According to PBE, Cs2NaBiI6 [Fm-3m, No. 225] has an electron effective mass of 0.33 m_0.

According to PBEsol, MgHgZnTe3 [Imm2, No. 44] (uniaxially strained by -1% along [010]) has an electron effective mass of 0.07 m_0.

According to r2SCAN+D3(BJ), TiBr4 [C2/c, No. 15] (biaxially strained by +2.4% in the (001) plane) has an electron effective mass of 4.20 m_0.

According to PBEsol, HgZnPI [Pmm2, No. 25] (+2% (001) biaxial strain, out-of-plane dimension fixed) has an electron effective mass of 0.15 m_0.

At the PBEsol level, YSc2InN4 [P2/m] (+1% uniaxial strain along [001], other dimensions held) shows an electron effective mass of 0.28 m_0.

At the GLLB-SC level, CdZnTe2 [P3m1, No. 156] (biaxially strained by +2% in the (0001) plane) shows an electron effective mass of 0.09 m_0.

At the vdW-DF-cx level, LiMg6GaO8 [P4/mmm, No. 123] (uniaxial ε_[110] = +2%, ε⊥ = 0) shows an electron effective mass of 0.42 m_0.

According to PBE+D3(BJ), InGaSe2 [P-3m1, No. 164] (biaxially strained by -1.2% in the (0001) plane) has an electron effective mass of 0.10 m_0.

At the r2SCAN level, HfZrO4 [P-4m2, No. 115] (uniaxially strained by +1.6% along [110]) shows an electron effective mass of 0.89 m_0.

At the PBE level, Cs2ClBr [C2/m, No. 12] (+1.6% (001) biaxial strain, out-of-plane dimension fixed) shows an electron effective mass of 0.41 m_0.

At the SCAN level, YSc2In2N5 [Amm2, No. 38] shows an electron effective mass of 0.34 m_0.

At the PBE+D3(BJ) level, SnGeS4 [P2/m, No. 10] (sheared by +6.75% between the [010] and [001] axes) shows an electron effective mass of 0.39 m_0.

According to PBEsol, AlScTa2O8 [P2, No. 3] (uniaxially strained by +3% along [001]) has an electron effective mass of 1.58 m_0.

According to rev-vdW-DF2, Ge2SeTe [Pmn2_1, No. 31] (sheared by +3.38% between the [001] and [010] axes) (remark: doubtful: the gap is so narrow that the bands may be inverted) has an electron effective mass of 0.28 m_0.

At the PBEsol level, Cs2TeCl3I3 [R3m, No. 160] shows an electron effective mass of 0.46 m_0.

According to PBE, SnGe2N4 [R3m, No. 160] has an electron effective mass of 0.15 m_0.

According to LDA, B6Sb [R-3m, No. 166] has an electron effective mass of 0.22 m_0.

According to PBEsol+D3, PbSn5C6 [P3m1, No. 156] has an electron effective mass of 0.07 m_0.

At the LDA level, Mo2S3Te [Imm2, No. 44] (uniaxially strained by +1.6% along [100]) shows an electron effective mass of 0.61 m_0.

At the r2SCAN+SOC level, Pb2SnTiO6 [Fm-3m] (-2.25% biaxial strain in the (001) plane) shows an electron effective mass of 0.29 m_0.

According to r2SCAN+rVV10, PbZnSiSe4 [I-4, No. 82] has an electron effective mass of 0.57 m_0.

According to PBE, GeSi2 [Cm, No. 8] (uniaxially strained by -0.75% along [001]) (remark: doubtful) has an electron effective mass of 0.29 m_0.

According to PBE, Ga3AlP4 [Pmm2, No. 25] (uniaxially strained by -3% along [001]) has an electron effective mass of 0.32 m_0.

According to PBEsol, LaAgTi2O6 [P4/mmm, No. 123] (biaxially strained by +3.6% in the (001) plane) has an electron effective mass of 0.65 m_0.

At the vdW-DF2 level, Na2PbO2 [C2/c] shows an electron effective mass of 0.81 m_0.

At the PBEsol level, Cd4Mg3ZnTe8 [I-4m2, No. 119] (at 0.5 GPa) shows an electron effective mass of 0.10 m_0.

According to PBE, Mg4SnSiO8 [P3m1, No. 156] (in the Mg4GeSiO8 lattice) has an electron effective mass of 0.44 m_0.

At the PBE level, Cd3SeTe2 [Cm] (+0.5% uniaxial strain along [001]) shows an electron effective mass of 0.06 m_0.

At the PBE level, Li2CaGeO4 [I-42m] (-1% biaxial strain in the (001) plane) shows an electron effective mass of 0.48 m_0.

According to PBEsol+D3(BJ), MgAl2SiO6 [P-3m1, No. 164] (+3% (0001) biaxial strain, out-of-plane dimension fixed) has an electron effective mass of 0.42 m_0.

At the optB88-vdW level, WMoS2Se2 [P3m1, No. 156] (biaxially strained by +0.5% in the (0001) plane) shows an electron effective mass of 0.54 m_0.

According to PBE, W2MoO9 [P-3m1, No. 164] (biaxially strained by +3% in the (0001) plane) (remark: doubtful: the gap is so narrow that the bands may be inverted) has an electron effective mass of 0.23 m_0.